formula	symmetry	case	method	remark	result
Sr2CoNbO6	Fm-3m	Cl substituting for O, 1 in 24	DFT (r2SCAN)	-	mean distance from the doped site to its 2 nearest neighbours 2.359 Å; change in volume per atom 9.528 %
Ba₂ZrSnO₆ (barium zirconium tin oxide)	Fm3̄m	As_O, 1 in every 24 substituted	DFT (r2SCAN)	-	mean distance from the doped site to its 2 nearest neighbours 2.405 Å; change in volume per atom 4.519 %
WN₂ (tungsten nitride)	Fd3̄m	Se_N, 1 in every 16 substituted	DFT (r2SCAN)	-	mean distance from the doped site to its 2 nearest neighbours 2.449 Å; change in volume per atom -4.575 %
Ag1 C1 N1 O1	P2₁/m	As_C, 1 in every 8 substituted	r2SCAN+D3(BJ)	-	mean distance from the doped site to its 2 nearest neighbours 1.714 Å; change in volume per atom 1.527 %
CaZn2TeO6	R3	F substituting for O (site 1 of 2), 1 in 24	hybrid DFT (HSE06)	doubtful: the result may have an error that comes from the set-up or the analysis	mean distance from the doped site to its 2 nearest neighbours 2.140 Å
FrCuO (francium copper oxide)	Cmcm	F_O, 25% F-doped	DFT (r2SCAN)	doubtful	mean distance from the doped site to its 2 nearest neighbours 1.982 Å; change in volume per atom 4.014 %
V₂O₅ (vanadium oxide)	Fdd2	N_O (site 1 of 3), 3.33% N-doped	DFT (r2SCAN)	-	mean distance from the doped site to its 2 nearest neighbours 1.821 Å
MgC₂ (magnesium carbide)	P4₂/mnm	Rh_Mg, 1 in every 16 substituted	hybrid DFT (HSE06)	doubtful: the cell's symmetry or starting geometry may have kept it from a lower structure	mean distance from the doped site to its 2 nearest neighbours 2.025 Å
B2 K1 O6 Ta1	Pmn2₁	S_O (site 2 of 4), 1 in every 24 substituted	DFT (r2SCAN)	-	mean distance from the doped site to its 2 nearest neighbours 2.463 Å; change in volume per atom 2.717 %
B3 Cs1 H8	Cmcm	C_B (5-fold site), 1 in every 18 substituted	hybrid DFT (HSE06)	-	mean distance from the doped site to its 2 nearest neighbours 1.094 Å; change in volume per atom 0.524 %
Sr2TiCrO6	Fm-3m	Cl substituting for O, 1 in 24	DFT (r2SCAN)	-	mean distance from the doped site to its 2 nearest neighbours 2.269 Å; change in volume per atom 4.967 %
BaRuO3	P63mc	F substituting for O, 8.33% F	DFT (r2SCAN)	-	mean distance from the doped site to its 2 nearest neighbours 2.170 Å